Calculated properties

gas-phase reaction La(OMe)3 + NH3 → La(NH2)(OMe)2 + MeOH by r2SCAN-D4//PBE0-D3(BJ) (remark: not checked against measurements) → reaction enthalpy at 298 K 89.2 kJ/mol
single Ni adatom on suspended monolayer 1H (trigonal prismatic) MoS2 with one Mo site occupied by Re, adsorption minimum, periodically repeated 81-atom sheet by r2SCAN+rVV10 (remark: the spin state depends on the k-mesh) → highest filled level relative to the vacuum (on the atom's side) -4.42 eV, lowest empty level relative to the vacuum (on the atom's side) -4.24 eV
corundum (Al2O3), interstitial carbon atom (C_i), N_defect = 1e20 cm^-3, charge state +4, free-carrier scattering omitted by PBEsol (partly with r2SCAN force constants) + T-matrix and Boltzmann transport (remark: the same calculation in r2SCAN missed its lab check on dopants that give free carriers; the defect's scattering is probably a little low) → mean phonon-defect scattering rate from the force-constant change alone (2 THz) 1.4 ns⁻¹, mean phonon-defect scattering rate from the force-constant change alone (3 THz) 6.5 ns⁻¹, mean phonon-defect scattering rate from the force-constant change alone (4 THz) 24 ns⁻¹, mean phonon-defect scattering rate from the force-constant change alone (6 THz) 240 ns⁻¹, mean phonon-defect scattering rate from the force-constant change alone (8 THz) 280 ns⁻¹, mean phonon-defect scattering rate from the force-constant change alone (12 THz) 300 ns⁻¹
methylated a-SiO2 slab modeling SiOCH, bearing 2.8 Si-CH3 groups and 1.4 OH groups per nm², trihydrido(trimethylamine)aluminium adsorbed, 1.45 nm² supercell by r2SCAN+rVV10 (remark: one patch of a glass that a learned potential made; the slab may have a lower form) → change in the cell's dipole moment on adsorption (positive if its positive end points outward) -0.31 e Å, zero-point correction to the adsorption energy 0.05 eV, harmonic entropy of adsorption (250 °C, 1 bar) -159 J/(mol K)
CCHCHCHCCHCH2CO on Rh(211) by optB88-vdW//rev-vdW-DF2 (remark: the same calculation in rev-vdW-DF2 missed its lab check) → formation energy (against CH4(g), H2O(g) and H2(g)) 7.05 eV
In-Ga-O in the amorphous phase (In:Ga at. ratio 2:1), In atom (bonded to 6 O; 3.07 Å from the defect) at interstitial H (charge -1; as a hydroxyl; nearest metals In at 2.4 Å, In at 2.6 Å, In at 2.7 Å, In at 2.8 Å and Ga at 3.1 Å) by LAK on r2SCAN geometries (remark: such values missed their lab check, which had only other elements; a learned potential made the glass; metals trap two of the electrons, and in HSE06 such forms are almost never as stable as charge +1) → quadrupole coupling C_Q of ¹¹⁵In -202 MHz
pristine W(110), reaction C4H12NSi* + H2 → C4H13NSi + H* at a full inhibitor layer of bis(dimethylamino)dimethylsilane (bound by SiMe2(NMe2)2 → SiC4H12N* + C2H6N*; 1.3 per nm²), 1.48 nm² supercell by rev-vdW-DF2//r2SCAN+rVV10 (remark: r2SCAN+rVV10 missed its lab check on layers' densities and losses) → reaction energy (from the separated reactants to the separated products) 1.40 eV
amorphous Si3N4 substrate covered with NH2 at 4.3 per nm² and NH at 4.3 per nm², etch step (*N)2(*NH)Si(NH2) + H2O(g) → (*N)(*NH)Si(NH2)(OH) + *NH (H2O breaking the Si-N back bond (to *N)), reacting Si initially has N nearest neighbors at 1.71, 1.71, 1.81 and 1.85 Å and loses its bond to the one at 1.85 Å, 1.16 nm² cell by r2SCAN+rVV10 (remark: not checked against measurements; one patch of a glass that a learned potential made; one site of one small amorphous model; the surface is metastable, as it has a lower form) → adsorption energy before reaction (negative if bound) -0.72 eV